| formula | symmetry | case | theory | remark | result |
|---|---|---|---|---|---|
| clean (100) surface of TiN | - | Cl atom (bonded to Ti of the surface) of reacted ClF3 (split into Cl (on Ti) and 3 × F (on Ti)), adsorption density 0.86 nm⁻² | RPBE ΔSCF on r2SCAN+rVV10 geometries | not checked against measurements; other products may be lower | Cl 2p3/2 BE shift from Cl with 3 bonded F neighbors in ClF3 vapor (WF of the adsorbate-free surface added) -11.92 eV |
| Gd-doped polar orthorhombic Hf0.5Zr0.5O2 (Pca2₁) with Gd on 6.25% of cation sites and charge-compensating vacancies on 1.56% of O sites | - | Hf15Zr15Gd2O63 SQS supercell, one configuration, matched to the polar phase's (111) plane at +1% biaxial strain, own lowest-energy orientation | LDA | not checked against measurements | energy difference from the polar Pca2_1 film, E − E_film(Pca2_1) 0.0 meV per formula unit |
| alpha-quartz SiO2 | - | F–N complex (F_i–N_O), charge -1, C1 symmetry, atom: the defect's N, with 2 Si as neighbours | r²SCAN | - | angle between two N–Si bonds at the central nitrogen atom 126 ° |
| bare Ru(0001) slab | - | reaction RuO4 → RuO3* + O* at a full inhibitor layer of butylphosphonic acid (bound by BuPO3H2 → PC4H10O3* + ½ H2; 5.7 per nm²), less one molecule per cell,, A = 1.57 nm² per cell | r2SCAN+rVV10 | not checked against measurements; other bonds change too; the reference layer relaxed to a lower form | adsorbed-product state energy with respect to the isolated reactants -4.57 eV |
| clean Si(100)-p(2×2) with buckled dimers | - | S atom (bonded to 4 F, and to 2 Si of the surface) of intact adsorbed SF4, adsorption density 0.85 nm⁻² | r2SCAN ΔSCF on r2SCAN+rVV10 geometries | not checked against measurements; at best metastable, as a reacted form is lower | S 2p3/2 initial-state shift vs. S bound to 4 F in SF4(g) -1.13 eV |
| melt-quenched amorphous InGaZnO4 (quench rate 270 K/ps) | - | Zn atom (with a share of the trapped electrons; neighbours O at 1.91, 1.94 and 1.94 Å; nearest metal Zn at 2.42 Å; 3.64 Å from the defect) at interstitial H (charge -1; as a hydroxyl; nearest metals In at 2.7 Å, In at 2.8 Å, Ga at 3.2 Å, In at 3.5 Å and Zn at 3.5 Å) | HSE06 on r2SCAN geometries | such values missed their lab check; a learned potential made the glass; it may ionize in a larger cell; metals trap two of the electrons, and in HSE06 such forms are almost never as stable as charge +1; the sign means little, as η is near 1 | ⁶⁷Zn C_Q -8.9 MHz; quadrupolar asymmetry parameter ηQ 0.94 |
| the reaction NHNH* → 2 NH* on Rh(111) | - | - | rev-vdW-DF2 | - | transition-state N–N bond length for the bond being broken 1.83 Å; magnitude of the imaginary frequency at the transition state in the rigid-slab approximation 584 cm-1; net Bader charge on the adsorbate in the activated complex -0.69 e; zero-point energy correction to the forward activation energy -0.08 eV |
| amorphous In-Ga-Zn-O (In:Ga:Zn = 1:4:1) | - | Ga atom (bonded to 4 O; 3.14 Å from the defect) at interstitial H (charge -1; as H on metal; nearest metals Ga at 1.6 Å, Ga at 1.7 Å, Ga at 2.9 Å, Ga at 3.1 Å and Ga at 3.2 Å) | r²SCAN | such values missed their lab check; a learned potential made the glass; usually not the lowest form at this charge; the sign means little, as η is near 1 | ⁷¹Ga quadrupolar coupling constant C_Q -14.3 MHz; quadrupolar asymmetry parameter ηQ 0.97 |
| gaseous BClBr2 | - | name: dibromochloroborane | ωB97M-V//ωB97X-D3(BJ) | - | B 2p character of the added electron's orbital in the geometry-optimised anion 38 %; Br 4p character of the added electron's orbital in the geometry-optimised anion 20 %; B 2s character of the added electron's orbital in the geometry-optimised anion 18 %; Cl 3p character of the added electron's orbital in the geometry-optimised anion 9 %; share of the attached electron's orbital in the relaxed anion not accounted for by the isolated atoms' occupied shells 14 %; √⟨r²⟩ of the excess-electron orbital at the anion's equilibrium structure 1.9 Å |
| wurtzite AlN with Li on 12.5% of the cation sites and Hf on 25% of the cation sites | - | stress-free, one quasi-random Al30Hf12Li6N48 cell | r²SCAN | not checked against measurements | lattice constant a 3.293 Å; c-axis lattice constant 4.910 Å |
| one Cu atom on a free-standing GaSe monolayer missing one Se atom from its upper face | - | landing site when arriving from above | r2SCAN+rVV10 | this method missed its lab check | z coordinate relative to the sheet's mid-plane 2.19 Å |
| amorphous In-Ga-Zn-O (In:Ga:Zn = 5:1:6) | - | Ga atom (with a share of the trapped electrons; neighbours O at 1.85, 1.87 and 1.93 Å; nearest metal In at 2.70 Å; 1.64 Å from the defect) at an O vacancy (charge 0; the missing O was bonded to 2 In, 1 Ga and 1 Zn; nearest metals Ga at 1.6 Å, In at 1.8 Å, Zn at 2.3 Å, In at 2.7 Å and In at 3.5 Å) | r²SCAN | a learned potential made the glass | change in atomic-sphere s occupancy Δns (same atom, with the defect minus without) 0.09 |
| surface-hydroxylated α-Al2O3(0001) with 15.3 OH_br per nm² | - | etch step *Al + *OH + HF(g) → *Al-F + H2O(g) (HF turning OH into H2O), surface area of 1.37 nm² per cell | ωB97M-V//r2SCAN+rVV10 | not checked against measurements; a lower path may exist | intrinsic activation energy (relative to the adsorbed reactant) 2.10 eV; transition-state energy relative to the separated reactants 1.26 eV; Ea,rev (from the adsorbed products) 2.42 eV |
| bare W(110) slab | - | reaction Hf(NMe2)4 → C8H23HfN4* + H* (by C-H scission; Hf(NMe2)4 = tetrakis(dimethylamido)hafnium) at a full inhibitor layer of bis(dimethylamino)dimethylsilane (bound by SiMe2(NMe2)2 → SiC4H12N* + C2H6N*; 1.3 per nm²), lateral cell area 1.48 nm², under 10 Pa of gas | transition-state theory on r2SCAN+rVV10 | not checked against measurements; an unconfirmed saddle; the inhibitors move aside, over an unknown barrier; with estimated vibrations | kB T² d ln k/dT for the reaction from the adsorbed state at 250 °C 1.36 eV; log10(ν / s⁻¹) of the reaction out of the adsorbed state at 250 °C 8.5; common logarithm of the forward reaction rate coefficient (per second, from the adsorbed state) at 250 °C -4.6; decadic logarithm of the reverse reaction rate constant, k in s⁻¹, at 250 °C 7.2; log10 of the reaction probability per impingement at T = 250 °C -17.3 |
| amorphous In-Ga-Zn-O (In:Ga:Zn = 2:1:3) | - | O atom (bonded to 1 Ga and 2 Zn at 1.83 to 1.95 Å), defect-free quenched configuration #1 | HSE06 on r2SCAN geometries | such values missed their lab check; a learned potential made the glass | ¹⁷O quadrupolar coupling constant C_Q 3.86 MHz |
| Mg2Rh | I4/mmm | crystal structure from r2SCAN | LAK | - | ρ₀λ product along a (constant mean free path approximation) 15.2 ×10⁻¹⁶ Ω m²; ρ₀λ product along c (constant mean free path approximation) 10.6 ×10⁻¹⁶ Ω m²; ρ·λ (constant-MFP model, with ρ taken as 3/Tr σ) 13.2 ×10⁻¹⁶ Ω m² |
| bare NiSi(010), in the setting Pnma, whose b is the shortest axis | - | etch step CCl4(g) → CCl2 (on 2 Ni) + 2 Cl (each on 1 Si), where the CCl2 is held only through its Cl, with no bond from its C to the surface (CCl4 breaking its C-Cl bond), 1.13 nm² cell | rev-vdW-DF2//r2SCAN+rVV10 | not checked against measurements; the surface is metastable, as it has a lower form | intrinsic activation energy (relative to the adsorbed reactant) 0.12 eV; transition-state energy relative to the separated reactants -0.50 eV; max_(i<j) (Ej − Ei) along the reaction path 0.12 eV |
| Ta in place of one Cu atom in the top plane of the Cu(100) surface | - | - | BEEF-vdW on rescaled rev-vdW-DF2 geometries | the same calculation in rev-vdW-DF2 missed its lab check on pure metals | substitution energy of Ta for Cu relative to bulk Ta and bulk Cu 2.26 eV; segregation energy relative to the equivalent site 5.4 Å below the surface (negative if this site is favored) 1.10 eV |
| SrTiO3 (perovskite, 4 f.u.) with Ga-for-Ti substitution (×2) and O vacancy (×1) | - | lowest arrangement found, stress-free, space group Amm2, pseudocubic axes a ≤ b ≤ c, single domain at 0 K and fixed strain | r2SCAN+rVV10 with PBEsol's Born charges and ε∞ | this method missed its lab check; omits the quantum motion that keeps real SrTiO3 non-polar | dielectric constant along b between fields of ±1 MV/cm 71.6; field-induced polarization along b at 1 MV/cm 6.25 μC/cm2; energy storage density at 1 MV/cm along b 2.96 J/cm³ |
| monoclinic ZrO2 | P21/c | N on O's site next to a vacancy of O, charge -1, on the O site with 4 Zr at 2.15 to 2.27 Å, atom: O with 3 Zr at 2.03 to 2.17 Å and 1 N at 2.58 Å, 2.6 Å from the defect | r²SCAN | - | ground-state partial charge on oxygen from Bader analysis -1.30 e; Bader charge difference Δq of O (defective minus pristine crystal) 0.00 e |
| bixbyite Dy2O3 | - | As substituting for Dy (As_Dy), Wyckoff 8a site, 6-fold coordinated by O, mean neighbour distance 2.28 Å | DD-RSH-CAM | - | highest stable charge state 2 e; lowest charge state that is stable -2 e |
| GaEt3 adsorbed on a free monolayer of h-BN | - | coverage 0.74 per nm², intact | rev-vdW-DF2//r2SCAN+rVV10 | not checked against measurements | adsorption energy, negative when adsorption is favourable -0.64 eV |
| tetragonal perovskite BaTiO3 | - | Ru at an interstitial site (Ru_i), using elemental reference phases for the atomic chemical potentials | rev-vdW-DF2 with HSE06 band edges | the perfect host is probably unstable at 0 K; a lower state may be missing; not checked against measurements | midgap formation energy 4.24 eV; thermodynamically stable charge state at EF = E_VBM + Eg/2 3 e |
| Sn(NH3)(OH)(H2O)3⁺ (aq) | - | roughly square pyramidal, singlet | B3LYP-D4/C-PCM with no outer waters | - | largest harmonic vibrational wave number ν̃ 3842 cm-1 |